DFT results

compound  case  theory  work function [eV]
oP10-CrB4  (101) surface plane, spin-unpolarized  DFT (r2SCAN)  5.3